DFT results

r2SCANh gives FeCr₇N₁₆ [P-6m2, #187] an average volume per atom of 7.8 Å³ per atom.